Calculated properties

Task: estimate the B3LYP-D4/C-PCM with no outer waters result for aqueous [ZrF6]²⁻ (octahedral, singlet).
Answer: bond length from Zr to F 2.033 Å